According to r2SCAN, Ba2NaIn (Fm-3m) (remark: without LO-TO splitting) has a maximum zone-center phonon frequency (no LO-TO splitting) of 121 cm⁻¹.

At the r2SCAN level, trigonal Zr2Nb2CN (P3m1, No. 156) (in the Ta2Nb2CN lattice) shows an average nearest-neighbor distance ⟨d_NN⟩ of 2.172 angstrom and a ⟨d⟩ from the Zr site to its 3 NNs of 2.231 angstrom.

According to PBEsol, orthorhombic Fr3CsBr4Cl4 (Amm2, No. 38) has a transverse elastic wave velocity in the polycrystal of 1.058 km/s and a θ_D^el of 101.5 K.

At the HSE06 level, Ag4SSe (P4mm) shows a theoretical min. direct gap of 2.643 eV and a hole conductivity effective mass (directional harmonic mean) of 0.461 mₑ.